DFT results

When the neutral S_Ti defect in a sheet of TiS3 (supercell of 32 atoms, under titanium-rich conditions) is calculated with WC (remark: doubtful: it includes the strain energy of another functional's geometry), the energy of formation is 7.74 eV. We ran r²SCAN on WMo4NbCN5 (space group Pm, no. 6) and found that its mean separation ⟨d⟩ between tungsten and its 6 closest neighbors is 2.164 angstrom and its mean separation ⟨d⟩ between molybdenum and its 6 closest neighbors is 2.191 angstrom. When the Ta_Ge defect in GeBi2Te4 (space group R-3m, no. 166) (1 out of 4) is calculated with HSE (remark: doubtful: it includes the strain energy of another functional's geometry), the substitutional energy is 0.99 eV. We ran r2SCAN+SOC on La3PSe2 (space group C2/m, no. 12) and found that its electronic density of states near the Fermi level (within about 0.4 eV) is 0.456 states/eV per atom. We ran HSE03 on the neutral O_i defect in AgZrHf (space group P4/nmm, no. 129) (simulation box of 24 atoms) and found that its electronic density of states near the Fermi level (within about 0.4 eV) is 0.679 states/eV per atom. When Sn2PtSe6 (space group P-31m) is calculated with HSE, the theoretical smallest valence-to-conduction band gap at the same k-point is 1.720 eV. When the (100) surface of LiCl2 (space group P-1) (14.0 Å film) is calculated with GGA-PBEsol, the ⟨dNN⟩ is 2.251 angstrom, the height difference between the highest and lowest nuclei in the film is 11.95 angstrom and the closest atom–atom distance is 2.053 angstrom. When Se substituting for F (next to 1 Hf and 1 Li) in Li2CaHfF8 (space group I-4) (1 in 32) is calculated with PBE0, the theoretical largest gap near EF is 3.253 eV, the theoretical E_LUMO − E_HOMO is 2.924 eV, the net spin magnetisation per cell is 1 μ_B and the largest on-site spin moment is 0.546 μ_B. We ran MS-PBEl on the Sb_Cr defect (9-fold site) in Cr5B2P (space group Fmmm, no. 69) (1 out of 20) and found that its electronic density of states near the Fermi level (within about 0.4 eV) is 0.887 states/eV per atom. We ran HSE on Al8CuCoRu6 (space group P4/mmm, no. 123) and found that its electronic density of states near the Fermi level (within about 0.4 eV) is 0.326 states/eV per atom. When NiPt3RhW (space group Cmcm, no. 63) is calculated with GGA-PBEsol, the electronic density of states near the Fermi level (within about 0.4 eV) is 1.062 states/eV per atom, the GH is 100.8 GPa, the Young's modulus (Voigt–Reuss–Hill average) is 270.8 GPa, the ν (Hill average) is 0.343, the longitudinal sound speed in the polycrystalline material is 4.812 km/s and the transverse acoustic velocity vT in polycrystalline form is 2.351 km/s. We ran r2SCAN-L on CoTi3 (space group Imm2, no. 44) (remark: doubtful: it includes the strain energy of another functional's geometry) and found that its enthalpy of formation is -0.13 eV per atom.